When Ti2GeC (P63/mmc) is measured, the bulk modulus is 211 GPa (MAX phase).
Q: What does PET-MAD, Reuss's bound at 300 K, on a structure that the potential relaxed and DFT didn't give for Ti2GeC MAX phase in P6_3/mmc?
A: The bulk modulus is 131 GPa.

Q: What does OFR2 give for cubic Er1 Pd1 Sb1 in F-43m?
A: The bulk modulus is 106 GPa.